* Ru (P6_3/mmc), impurity-diffusion jump of one chromium atom into a neighboring ruthenium vacancy, 2.7 Å hop along (1, 1, 0) in fractional coordinates: PBEsol (remark: not checked against measurements) energy barrier 1.69 eV
* BiSbTe3 (P2/m), Cr atom occupying a Bi lattice site (Cr_Bi), alloy with an ordered atomic arrangement: r2SCAN+rVV10 (remark: this charge state isn't settled) distance from the Cr atom to its nearest neighbour, Te (charge 0) 2.80 Å, displacement of the Cr atom from the lattice site (charge 0) 0.30 Å, distance from the Cr atom to its nearest neighbour, Te (charge -1) 2.83 Å, displacement of the Cr atom from the lattice site (charge -1) 0.21 Å
* zinc-blende InP (F-43m), Re on In's site, neutral: r2SCAN + T-matrix and Boltzmann transport (remark: this method missed its lab check) threshold defect concentration (lowering the lattice thermal conductivity at 300 K by 10%) 8.4e+18 cm⁻³, threshold defect concentration (lowering the lattice thermal conductivity at 300 K by 50%) 1.2e+20 cm⁻³
* gaseous InF3(CO), name: carbonyltrifluoroindium: binary-encounter-Bethe (BEB) theory on Hartree-Fock orbitals with an ωB97M-V threshold (remark: not checked against measurements) peak total electron-impact ionization cross section 8.77 Å², electron energy at the peak of the ionization cross section 118 eV
* gaseous WCpH, name: (cyclopentadienyl)hydridotungsten: PBE0-D3(BJ)//ωB97X-D3(BJ) (remark: not checked against measurements) vertical ionization energy 6.42 eV, adiabatic ionization energy 6.26 eV, vertical electron affinity 0.64 eV, adiabatic electron affinity 0.68 eV, anion vertical detachment energy 0.67 eV
* TiN (Fm-3m), Mn atom occupying a N lattice site (Mn_N): r2SCAN (remark: not checked against measurements) solution energy (against bulk Mn and N2) 8.20 eV
* low-density amorphous structure of InGaZnO4 at 5.24 grams per cubic centimetre, O vacancy (charge +1; the missing O was bonded to 2 Ga and 1 Zn; nearest metals Ga at 1.8 Å, Ga at 1.8 Å, Zn at 2.2 Å, Ga at 3.2 Å and In at 3.4 Å): LAK on r2SCAN geometries (remark: not checked against measurements; a learned potential made the glass; this form is never the stable one in HSE06) standard deviation of the whole ESR pattern from In, Ga and H hyperfine splittings 41.9 mT, standard deviation of the whole ESR pattern from In, Ga and H hyperfine splittings (without the nucleus that adds most) 24.8 mT, participation ratio of the spin (as a share of a cell of about 170 atoms) 0.059
* freestanding (110)-oriented film of rocksalt MgO (Fm-3m, 10 cation layers thick), uncapped, lattice free to relax in plane, pre-relaxation areas: PBEsol on r2SCAN+rVV10 geometries (remark: not checked against measurements) surface energy (mean of both faces) 2.21 J/m2, energy relative to the bulk rock salt (Fm-3m) phase 342.1 meV per cation, magnitude of the difference between its faces' vacuum levels 0.00 eV
* Si(100)-p(2×2) (clean, buckled dimers), N atom (bonded to 2 H and C, and to Si of the surface) of intact adsorbed aniline, adsorption density 0.85 nm⁻²: PBEsol ΔSCF on r2SCAN+rVV10 geometries core-level N 1s binding energy (from the vacuum level of the adsorbate-free surface, calibrated to one measured line) 406.46 eV
* diamond-cubic Ge (Fd-3m), F–C defect pair (F_i–C_Ge), at the measured lattice, charge +1, atom: F with 2 Ge at 1.88 to 1.94 Å, part of the defect: PBEsol ΔSCF on r2SCAN geometries (remark: such values missed their lab check, which had only other elements; one k-point can split like atoms by about 0.3 eV) core-level F 1s binding-energy shift (relative to interstitial F at charge -1) 3.57 eV
* β-Ga2O3:Al (C2/m, [Al] = 9.5×10²⁰ cm⁻³, on 2.5% of Ga sites), periodic array of neutral dopants, site beside 6 O, at the undoped r2SCAN lattice, site symmetry m: r2SCAN (remark: not checked against measurements; another form is close in energy, and other methods may prefer it) mean nearest-neighbor distance of Al 1.933 Å, shortest nearest-neighbor distance of Al 1.879 Å, longest nearest-neighbor distance of Al 2.001 Å, displacement of Al from the lattice site 0.03 Å, mean nearest-neighbor distance of the replaced atom in the undoped host 1.998 Å, mean linear lattice strain if the cell were freed -0.115 %
* Al atom adsorbed on the surface of a freestanding 1T-HfS2 monolayer: HSE06 (remark: such sites, shapes and spins missed their lab check) height of the Al atom above the sheet's outer atomic plane (charge +1) 1.74 Å, Bader charge of the Al atom (charge +1) 0.96 e
* gas-phase dissociative ionization e⁻ + Zr(NMe2)2(OH) → Zr(NMe2)(OH) + NMe2⁺ + 2 e⁻: B2GP-PLYP-D3(BJ)//ωB97X-D3(BJ) (remark: not checked against measurements; a ground state's spin is unsure; the ion is taken intact, though it has a lower isomer) thermochemical threshold energy at 0 K 12.91 eV
* gas-phase reaction MoF(OH)4 → Mo(OH)4 + F: PBE0-D3(BJ) Mo-F distance to the leaving ligand in the reactant 1.947 Å, total Wiberg-Mayer bond order to the leaving ligand 0.54, relaxed force constant of the bond that breaks 273 N/m, Bader charge on the leaving ligand in the reactant -0.73 e, electronic dissociation energy to unrelaxed fragments 508 kJ/mol
* hydroxylated monoclinic ZrO2(-111), with 4.5 bridging OH per nm², reaction O-H* + MoO2Cl2 → O-MoO2Cl* + HCl at a full inhibitor layer of butanal (bound by butanal + H* → C4H9O*; 3.0 per nm²), less one molecule per cell,, 1.33 nm² cell, gas at 10 Pa: transition-state theory on r2SCAN+rVV10 (remark: not checked against measurements; from a constrained structure, not a true saddle; the products lie above the transition state; with estimated vibrations) Arrhenius activation energy of the reaction from the adsorbed state (400 °C) 0.86 eV, log10 of the prefactor of the reaction from the adsorbed state in s⁻¹ (400 °C) 13.2, log10 of the rate constant of the reaction from the adsorbed state in s⁻¹ (400 °C) 6.8, log10 of the reaction probability per collision (400 °C) 0.0
* model 2 of the SiO2/Si(001) interface, Si atom (bonded to 1 O at 1.65 Å and 3 Si at 2.32 to 2.39 Å; 1.7 Å from the defect's centre; 1.2 Å into the Si from the interface) at an O vacancy with added H (charge 0; spin moment 1 μB; 1.1 Å into the Si from the interface) in a stack: r2SCAN ΔSCF on HSE06 geometries (remark: atoms' shifts narrowly missed their lab check; one small model of the interface; the mean of any spin-split line; the passivant doesn't stay bonded at the defect; the frozen core made Si's shifts 12% too large in test molecules) core-level Si 2p binding-energy shift (relative to the mean line inside the Si without the defect) 0.92 eV
* α-cristobalite SiO2(101) with 4.9 Q3 silanols (single Si-OH) per nm², reaction Hf-O-H* + AlMe3 → Hf-O-AlMe2* + CH4 (next cycle's ligand exchange; following O-H* + HfCl4 → O-HfCl3* + HCl and then O-HfCl3* + H2O → O-HfCl2(OH)* + HCl and then O-HfCl2(OH)* + H2O → O-HfCl(OH)2* + HCl and then O-HfCl(OH)2* + H2O → O-Hf(OH)3* + HCl; the grafted Hf is bonded to one O and one OH of the surface), 1.63 nm² supercell: ωB97M-V//r2SCAN+rVV10 (remark: not checked against measurements) adsorption energy before reaction (negative if bound) -1.57 eV, reaction energy (from the separated reactants to the separated products) -2.18 eV, reaction energy (from the separated reactants to the separated products, at the best site found) -2.46 eV, reaction energy (from the separated reactants to the adsorbed products, before desorption) -2.31 eV, desorption energy of the gaseous product 0.13 eV
* Si2Cl6 adsorbed on bare Mo(110), coverage 0.89 per nm², reacted: split into 2 × SiCl (on Mo) and 4 × Cl (on Mo), 1 Si-Si and 4 Si-Cl bonds opened: r2SCAN+rVV10 (remark: this method missed its lab check; other products may be lower) reactive adsorption energy from the gas (negative if exothermic) -9.18 eV
* wurtzite GaN with 2.08% Li and 4.17% Si on the cation sublattice, cell and ions relaxed to zero stress, one Ga45Si2LiN48 SQS cell, single ferroelectric domain: r2SCAN+rVV10 (remark: not checked against measurements) elastic constant C11 360 GPa, elastic constant C12 134 GPa, elastic constant C13 97 GPa, elastic constant C33 397 GPa, elastic constant C44 96 GPa
* gaseous SnCl2(OMe2), name: dichloro(dimethyl ether)tin: binary-encounter-Bethe (BEB) theory on Hartree-Fock orbitals with an ωB97M-V threshold (remark: not checked against measurements) total electron-impact ionization cross section at 70 eV 17.1 Å², total electron-impact ionization cross section at 100 eV 16.4 Å², total electron-impact ionization cross section at 200 eV 12.8 Å², total electron-impact ionization cross section at 500 eV 7.38 Å², total electron-impact ionization cross section at 1000 eV 4.45 Å²
* amorphous phase of In-Ga-Zn-O with 2:3:1 cation stoichiometry, O atom (bonded to 1 In and 2 Ga; 3.07 Å from the defect) at an O vacancy holding one H (charge -1; as H on metal; the missing O was bonded to 1 In, 2 Ga and 1 Zn; nearest metals Zn at 1.5 Å, Ga at 1.8 Å, Ga at 2.1 Å, Zn at 2.6 Å and In at 3.6 Å): LAK on r2SCAN geometries (remark: such values missed their lab check; a learned potential made the glass; metals trap two of the electrons, and in HSE06 such forms are almost never as stable as charge +1) quadrupole coupling C_Q of ¹⁷O 4.94 MHz
* Cu (Fm-3m), (110) surface, 16.4 Å slab, relaxed in the 1×1 cell, cut between atomic planes 1.26 Å apart: r2SCAN work function 4.33 eV [lab value: work function 4.7 eV (fcc, (110) face)]
* Zr in place of Ti at the 180° domain wall on (100) in tetragonal PbTiO3, with a and b clamped to SrTiO3, charge 0, defect at (0.5, 0.5, 0.5) of the non-polar parent's cell, one defect per 145 Å² of wall: HSE06 on r2SCAN+rVV10 geometries (remark: not checked against measurements) binding energy to the wall (positive if they attract) 0.104 eV, size of its energy difference between the two domains 0.002 eV
* cubic Y2O3 (Ia-3), Sb on Y's site, charge -2, on the Y site with 6 O at 2.25 to 2.33 Å, atom: Sb with 3 O at 2.11 to 2.54 Å, part of the defect: HSE06 ΔSCF on r2SCAN geometries (remark: such values missed their lab check, which had only other elements) core-level Sb 3d binding-energy shift (relative to Sb on Y's site at charge +2) -3.53 eV
* RhSi (Pnma), freestanding 0.75-nm-diameter nanowire oriented along the [010] direction, Rh5Si5 per period, 10 atoms in total: RPBE on rescaled r2SCAN geometries (remark: functionals differ widely on its moments; its moments gain little, and may vanish with more k-points) density of states at the Fermi level 0.676 states/(eV atom)
* aqueous [Ga(C2H4N4)(H2O)5]³⁺, octahedral, singlet, ligand bound by 1 ring N, protonated at ring N; ligand, in any protonation state: 3-amino-1,2,4-triazole: ωB97M-V/SMD//B3LYP-D4 with 12 explicit outer waters total intrinsic atomic orbital charge on the outer waters 0.96 e
* h-BN (P63/mmc), interstitial P: r2SCAN+rVV10 with HSE06 band edges (remark: a lower state may be missing; such peaks were too low in GaN) emission peak if radiative (hole capture at charge -1) 2.21 eV
* gas-phase dissociative electron attachment e⁻ + Sn(OH)(OiPr) → Sn(OiPr)⁻ + OH: ωB97M-V//ωB97X-D3(BJ) (remark: not checked against measurements) thermochemical threshold energy at 0 K 3.16 eV
* step in which adsorbed RhF6 and adsorbed AlI3 react to give adsorbed RhF5 and adsorbed AlFI3 on Al/Rh-terminated RhAl(110): harmonic transition-state theory on rev-vdW-DF2 (remark: this method missed its lab check on barriers; an adsorbate has partly split; no saddle, as the path falls straight to the products; further bonds break past the saddle) log10 of the backward rate constant in s⁻¹ (300 °C, per site at unit coverages) -26.3
* the gas-phase dissociation IF5⁺ → IF4 + F⁺: ωB97M-V//ωB97X-D3(BJ) (remark: not checked against measurements) dissociation energy at 0 K 8.57 eV
* amorphous In-Zn oxide (In:Zn = 1:1), In atom (neighbours O at 2.15, 2.20, 2.21, 2.22, 2.36 and 2.39 Å; nearest metal In at 3.23 Å), defect-free, quenched sample 1: LAK ΔSCF on r2SCAN geometries (remark: not checked against measurements; a learned potential made the glass) core-level In 3d binding-energy shift (relative to its element's mean in the defect-free film) 0.44 eV
* first transition state in SiCN hydrolysis in liquid water, modeled as Si-N bond breaking in the Si(OH)3-N(CH3)2 cluster, 3 further explicit waters, in pure water, associative path; at this point: Si-O forms and 2 H transfers: ωB97M-V/SMD//B3LYP-D4 Si-N Wiberg bond order (bond to the leaving group) 0.48, intrinsic atomic orbital charge on the central Si 1.85 e, intrinsic atomic orbital charge on the leaving N -0.48 e, Si-O Wiberg bond order (forming bond) 0.23